When BeZn4STe4 (I-4) is calculated with MACE-MPA-0 (machine-learned potential), the elastic constant C$_{44}$ is 34.23 GPa, the Poisson's ratio (Voigt–Reuss–Hill average) is 0.292, the isotropic aggregate V$_P$ is 4.050 km/s, the isotropic aggregate V$_S$ is 2.194 km/s and the Θ$_D$ (elastic) is 245.2 K.